DFT results

monoclinic HfSnTe2Se2 [No. 5], +1.5% uniaxial strain parallel to [100] / GLLB-SC / average electron effective mass: 0.53 m0
WSeTe, sheet / r2SCAN+D3(BJ) / calculated E<sub>g</sub> (direct): 1.483 eV
cadmium diarsenate [C2/m, monoclinic], fixed Cu<sub>2</sub>As<sub>2</sub>O<sub>7</sub> cell / HSE06 / calculated VBM–CBM gap: 2.89 eV
SnSi3O8 [C2/m] / PET-OMAD-S+D3(BJ) (machine-learned potential) / mean atomic volume: 8.7 Å³/atom
Co6PdGaN2 [P4/mmm] / PBEsol / calculated VBM–CBM gap: 0.00 eV
SnSi<sub>3</sub>Ge<sub>4</sub> [I-42m, tetragonal], [001]–[110] shear strain: +3.6% / PBE / strain energy per atom: 5.540 meV per atom / shear stress component: 2.066 GPa
WMoSe<sub>2</sub>Te<sub>2</sub> [P-6m2, hexagonal], uniaxial strain ∥ [1-100]: +1.5% / HSE06@PBE / calculated VBM–CBM gap: 1.09 eV
GaAl2Sb3 [P3m1], -1.2% uniaxial strain along [0001] / PBE (remark: without LO-TO splitting) / maximum zone-center phonon frequency (no LO-TO splitting): 318 cm^-1
LiAu<sub>2</sub>H<sub>6</sub> [P321, trigonal] / PET-OMat-S (machine-learned potential) / polycrystalline shear modulus in the Voigt-Reuss-Hill approximation: 25.53 GPa / E<sub>Hill</sub>: 65.31 GPa / second-order elastic constant C<sub>11</sub>: 78.13 GPa / second-order elastic constant C<sub>12</sub>: 35.87 GPa / second-order elastic constant C<sub>13</sub>: 29.25 GPa / second-order elastic constant C<sub>33</sub>: 99.10 GPa
CaIn [Pm-3m, cubic] / PBE / D<sub>calc</sub>: 4.464 g cm⁻³ / nearest-neighbor distance averaged over all atoms: 3.345 Å / a: 3.862 Å / Ca-site bond length averaged over the 8 nearest neighbours: 3.345 Å [experimental value: a = 3.856 Å (CsCl type)]
HfSn<sub>2</sub>SiO<sub>8</sub> [P3m1, trigonal] / PW91 / average electron effective mass: 0.71 m0
Sn<sub>2</sub>Ge<sub>5</sub>C [P3m1, trigonal] / PBEsol / mean atomic volume: 22.3 Å³/atom